crystal, symmetry, case, theory, result
Nb3Si5C8, #156, at 3 GPa, DFT-r2SCAN, ΔV/V0 -1.413 %
Bi2Sr5OTe, #123, -, DFT-HSE06, density ρ 5.521 g/cm^3; ⟨dNN⟩ 2.996 Å; unit cell dimension a 4.974 Å; cell parameter along the c axis 12.16 Å; mean distance between the tellurium site and the 2 closest atoms 3.210 Å